Computed values

| crystal | symmetry | case | functional | remark | result |
|---|---|---|---|---|---|
| amorphous In-Ga-Zn oxide (In:Ga:Zn = 3:2:1) | - | O atom (neighbours Ga at 1.85 Å (which has 4 O), Zn at 1.95 Å (4 O), In at 2.14 Å (6 O); 2.57 Å from the defect) at interstitial H (charge -1; as H on metal; nearest metals In at 1.8 Å, Ga at 2.0 Å, Zn at 2.0 Å, Ga at 2.8 Å and Ga at 3.1 Å) | r²SCAN ΔSCF | not checked against measurements; a learned potential made the glass; usually not the lowest form at this charge; without the cell's charged background, about 0.2 eV higher per unit of positive charge | O 1s chemical shift in binding energy, referenced to the average of all O sites in the defect-free film -0.36 eV |
| diamond cubic Si | Fd-3m | Te on Si's site next to interstitial N, in its lowest form at each charge | HSE06 | - | charge-state +1 relaxation volume, Fermi level pinned to the valence band edge 21.7 Å³; Ω_rel for q = +1 with EF at the conduction-band minimum 18.9 Å³; min. slope of formation energy vs. (001) biaxial tensile strain across orientational variants of the defect, q = +1, EF = VBM -195 meV/%; largest (most positive) strain derivative of the formation energy among defect orientations, (001) biaxial tension, charge state +1, Fermi level at the valence band maximum -111 meV/%; rate of change of the formation energy with uniaxial-stress tensile strain along [110], q = +1, Fermi energy at the valence band edge, lowest value over orientations -145 meV/%; max. dE_f/dε over orientations (uniaxial stress ∥ [110], tensile ε > 0, q = +1, EF = E_VBM) -20 meV/% |
| reaction Mo(CH2CHCH2)Cp(CO)2* → Mo(CH2CHCH2)Cp(CO)* + CO* on Mo(110) precovered with 11.4 O per nm² | - | supercell area of 1.75 nm² | rev-vdW-DF2 | this method missed its lab check on clean surfaces' barriers; the layer has a lower arrangement that the search missed; the layer rearranges into a higher form than its reference, and a lower one may exist; only an estimate, as no saddle converged | transition-state energy referenced to the vapour-phase reactant -0.45 eV; ΔEa,app (covered − clean), with gas-phase reference states 4.34 eV |
| interstitial O near the interface of SiO2 with the polar 4H-SiC faces, (0001) and (000-1) | - | 2.2 Å into the 4H-SiC from interface 2, the C face, (000-1), of 4H-SiC against SiO2, bonded to 3 Si at charge +2, bonded to 1 C + 2 Si at charge -2 | HSE06 | one site in one model | net spin magnetic moment in charge state 0 0.00 μ_B; shortest bond distance from the O atom, to a neighbouring C, charge state 0 1.395 angstrom; atomic charge of O in the intrinsic atomic orbital basis, charge state 0 -0.68 e |
| bixbyite Sc2O3 | - | N–F defect pair (NO–FO), net charge 0 e | r2SCAN | such values missed their lab check | initial-state O 1s BE shift vs. pristine bulk (one atom, 2.6 Å from defect center) 0.04 eV; initial-state O 1s BE shift vs. pristine bulk (one atom, 2.7 Å from defect center) 0.05 eV; initial-state O 1s BE shift vs. pristine bulk (one atom, 2.8 Å from defect center) 0.04 eV; initial-state O 1s BE shift vs. pristine bulk (one atom, 2.9 Å from defect center) -0.08 eV; initial-state O 1s BE shift vs. pristine bulk (one atom, 3.2 Å from defect center) 0.04 eV; initial-state O 1s BE shift vs. pristine bulk (one atom, 3.4 Å from defect center) 0.04 eV |
| interstitial O near the a-Al2O3/a-InGa3Zn2O8 interface | - | distance to interface 1 = 3.6 Å, in a-Al2O3, local coordination 1 Al + 1 O at q = +1, 4 Al at q = -2 | HISS | one site in one model; the same calculation in HSE06 missed its lab check | trap energy ET − EV for the +1/0 transition, with respect to the a-InGa3Zn2O8 valence band 1.52 eV; trap energy ET − EV for the 0/-2 transition, with respect to the a-InGa3Zn2O8 valence band 2.73 eV |
| α-cristobalite SiO2(101) surface with 4.9 single silanol groups per nm² | - | C atom (in CHNiO2; bonded to H, 2 O and Ni) of the adsorbed product of the step O-Ni(C5H5)* + HCOOH → O-Ni(O2CH)* + CpH (earlier: NiCp2 binds at O-H and loses Cp as CpH), θ = 0.61 nm⁻² | r²SCAN ΔSCF on r²SCAN+rVV10 geometries | not checked against measurements; the product may have lower forms | initial-state C 1s core-level shift vs. C bonded to H and 2 O in gas-phase HCOOH 0.29 eV |
| splitting of SiH3N(CH3)2* into N(CH3)2* and SiH3* on the silicon-terminated (10-12) face of TaSi2 already carrying 17.7 adsorbed tantalum atoms per square nanometer | - | supercell area of 1.53 nm² | rev-vdW-DF2 | the layer has a lower arrangement that the search missed; further bonds break past the saddle | r(N···Si) of the scissile bond in the transition structure 2.44 angstrom; ν_imag of the transition state (magnitude, slab frozen) 163 cm^-1; transition-state net Bader charge of the adsorbate -1.22 e; ZPE correction to Ea,fwd -0.06 eV |
| aqueous equilibrium [ScCl(H2O)5]²⁺ + Cl⁻ ⇌ [ScCl2(H2O)5]⁺ | - | - | LC-ωPBE-D3(BJ)/SMD//B3LYP-D4 with no outer waters | the same calculation in ωB97M-V/SMD missed its lab check; the method's mean absolute error on like measurements is 10.4 log units | log10 of the stability constant at 25 °C 4.4 |
| W(100) surface carrying 1.3 adsorbed fluorine atoms per nm², with no termination before adsorption | - | reaction 1/2 F2(g) → F(surface), 0.80 nm² supercell | RPBE//r²SCAN+rVV10 | r2SCAN+rVV10 missed its lab check; r2SCAN+rVV10's magnetism here may be an artefact | average reaction energy from zero to this coverage -4.28 eV |
| bilayer of GaSe-type In2SeTe (Se-In-In-Te from the bottom) in AbbA AccA stacking | - | registry given bottom first, anions in caps | HSE06-D3(BJ) on r²SCAN+rVV10 geometries | not checked against measurements; sensitive to the layer spacing, which this method didn't relax | ΔE w.r.t. AbbA BaaB stacking 147.18 meV per unit cell |
| hydroxyl-covered monoclinic ZrO2(-111) with a bridging OH density of 4.5 × 10¹⁴ cm⁻² | - | surface O atom (bonded to 3 Zr, and to Mo of the adsorbate; 0.7 Å below the adsorbate-free surface's top heavy atom) beside intact adsorbed MoOCl4, θ = 0.75 nm⁻² | r²SCAN ΔSCF on r²SCAN+rVV10 geometries | its lab check passed, but had no case like this; a bond of the surface opens | O 1s binding energy (referenced to the vacuum level of the adsorbate-free surface, calibrated to one measured line) 535.05 eV; oxygen 1s core-electron binding energy shift (ΔCEBE) from the same level in the substrate 0.39 eV; initial-state contribution to the substrate-referenced oxygen 1s binding-energy shift 0.69 eV; final-state component of the O 1s CLS (referenced to the substrate line) -0.30 eV |
| Sb-doped 2H-WSe2 (P63/mmc, 6.25% of Se sites substituted, 2.0×10²¹ cm⁻³) | - | bulk layered material, ordered neutral dopants, lattice constants fixed at pristine r2SCAN+rVV10 values, SOC neglected | r²SCAN on r²SCAN+rVV10 geometries | the same calculation in HSE06 missed its lab check | theoretical Δ(EC − EV) of the pristine host with the same density p of jellium-compensated holes 0.015 eV |
| saddle point for the gas-phase WO(C2H5)F3 + Zn(C2H5)2 → WO(C2H5)2F2 + Zn(C2H5)F ligand-exchange reaction | - | reaction path with spin multiplicity 1 | ωB97X-D3(BJ) | - | Zn-F distance (forming bond) 2.42 angstrom; MBO of the forming Zn–F bond 0.09 |
| AlCl3 on Al-terminated Al3Ti(110) with 17.9 Ti atoms per nm² preadsorbed | - | supercell area of 1.4 nm² | rev-vdW-DF2 | the surface itself rearranges; the program warned about an electronic state; an adsorbed state may be short-lived; it may split as it lands | adsorbate-induced work function change 0.28 eV; maximum harmonic vibrational wavenumber of the adsorbate 440 cm^-1 |
| aqueous reaction Si(OH)3-NHSiH3 + HF2⁻ (Si–N scission, SiN_x cluster model) | - | microsolvated with 1 extra H2O, 1 mol·L⁻¹ etchant, associative (via adduct) | ωB97M-V/SMD//B3LYP-D4 | this method missed its lab check; with so few waters the separated reactants lie too high, so the etchant seems too reactive | electronic energy of the post-reactive complex measured from the reactants at infinite separation -90.8 kJ mol⁻¹ |